DFT results

## CrCo7 (Fm-3m), neutral Co vacancy (next to 10 Co and 2 Cr), 32-atom cell
PBEsol results
remark: doubtful
density of states N(E) averaged over approximately EF ± 0.4 eV: 1.335 states/eV per atom
spin polarization near the Fermi level: -41.75 %
total spin moment per cell: 27.8 μB
largest local spin magnetic moment μ_spin: 1.718 μB

## Ni3InSnS2 (No. 166), neutral In vacancy, supercell size: 28 atoms
PBEsol results
density of states N(E) averaged over approximately EF ± 0.4 eV: 0.480 states/eV per atom

## Mn6FeGaN2 (Fm-3m), neutral Ga-on-Mn antisite, 40-atom cell
r2SCAN results
density of states N(E) averaged over approximately EF ± 0.4 eV: 0.474 states/eV per atom
spin polarization near the Fermi level: -34.73 %
total spin moment per cell: 85.76 μB
largest local spin magnetic moment μ_spin: 3.142 μB

## YNiAl5 (No. 123)
r2SCAN results
density of states N(E) averaged over approximately EF ± 0.4 eV: 0.300 states/eV per atom

## WSi7GeC7 (No. 8), closely spaced dopants
r2SCAN+SOC results
density of states N(E) averaged over approximately EF ± 0.4 eV: 0.169 states/eV per atom

## Pd13Tl9 (No. 164), neutral Tl vacancy (site 2 of 3), supercell size: 44 atoms
PBEsol results
density of states N(E) averaged over approximately EF ± 0.4 eV: 0.402 states/eV per atom

## Ru7B3 (No. 186), Pt substituting for Ru (site 1 of 3), substituted fraction x = 1/28
MS-PBEl results
density of states N(E) averaged over approximately EF ± 0.4 eV: 0.821 states/eV per atom

## Sc6MnBi2 (No. 189), Si substituting for Bi, doped with 16.7% silicon
HSE12s results
density of states N(E) averaged over approximately EF ± 0.4 eV: 0.586 states/eV per atom

## Hf2TiMo3N6 (No. 1), neutral N vacancy (site 1 of 2), supercell size: 36 atoms
r2SCAN results
density of states N(E) averaged over approximately EF ± 0.4 eV: 0.336 states/eV per atom

## Ti4Pt3 (No. 148), Mo substituting for Ti (site 2 of 3), substituted fraction x = 1/16
HSE06 results
density of states N(E) averaged over approximately EF ± 0.4 eV: 0.596 states/eV per atom

## Ga4N2PAs (No. 6), neutral P vacancy, supercell size: 32 atoms
BEEF-vdW results
density of states N(E) averaged over approximately EF ± 0.4 eV: 0.102 states/eV per atom

## Ca2Pt4Al3Si (No. 115), neutral Ca-on-Pt antisite (site 1 of 3), supercell size: 30 atoms
r2SCAN+SOC results
density of states N(E) averaged over approximately EF ± 0.4 eV: 0.437 states/eV per atom